First-principles data

compound; case; method; remark; result
a free-standing (101) film of 10 cation layers cut from polar orthorhombic (Pca21) Hf0.5Zr0.5O2; polar axis c, Hf and Zr in alternate planes, bare; r2SCAN+rVV10; not checked against measurements; "average bond length d_avg of O coordinated to 2 metal atoms at the surface with negative polarization charge 1.99 Å; mean Bader charge on O atoms coordinated to 2 cations on the negatively poled surface -1.24 e; average bond length d_avg of O coordinated to 3 metal atoms at the surface with negative polarization charge 2.14 Å; mean Bader charge on O atoms coordinated to 3 cations on the negatively poled surface -1.31 e"
Ru at the Σ5 (001) twist grain boundary in fcc Cu; substituting for Cu, 1.56 solute atoms per nm²; LDA + Landauer transport; "the same calculation in r2SCAN missed its lab check on pure metals' clean boundaries; what a magnetic solute adds depends strongly on the functional; the functionals differ on the solute's moment; may not be converged; its magnetic state is unsure"; "excess specific resistance relative to the clean boundary 0.183 fΩ m²; specific resistance 0.343 fΩ m²; electron reflection coefficient R (mean) 27.6 %; Landauer conductance per unit cross-sectional area 0.8042 ×10¹⁵ S/m²"
Ge(001)–GeO₂ interface model 2; "Ge dangling bond (backed by two O and one Ge) (charge +1; 0.2 Å into the amorphous GeO2 from the interface; nearest its centre are Ge at 0.0 Å, O at 1.7 Å and O at 1.8 Å) in a stack"; PBEsol on HSE06 geometries; "atoms' shifts narrowly missed their lab check; one small model of the interface"; "defect-induced initial-state Ge 2p CLS of a single atom at 0.0 Å from the centre of the defect 0.93 eV; defect-induced initial-state O 1s CLS of a single atom at 1.7 Å from the centre of the defect 0.81 eV; defect-induced initial-state O 1s CLS of a single atom at 1.8 Å from the centre of the defect 0.65 eV; defect-induced initial-state O 1s CLS of a single atom at 1.9 Å from the centre of the defect 1.54 eV; defect-induced initial-state Ge 2p CLS of a single atom at 2.4 Å from the centre of the defect 0.53 eV; defect-induced initial-state Ge 2p CLS of a single atom at 2.7 Å from the centre of the defect 0.78 eV"
freestanding ZrO₂ membrane with (111) faces and 5 cation layers, derived from the polar oIII polymorph (Pca2_1); polar axis along c, under -3% biaxial strain, clean surfaces labeled by the as-cut polarization; r2SCAN+rVV10; "not checked against measurements; the film left that phase as it relaxed, and what it became depends on the search"; "excess stress per surface in the direction of the 6.96 Å cell edge (positive values tensile) 7.93 N/m; excess in-plane normal force per unit width per face perpendicular to the 6.96 Å cell edge (positive in tension) 12.22 N/m; absolute excess shear stress per surface along the 6.96 Å lattice vector 0.69 N/m"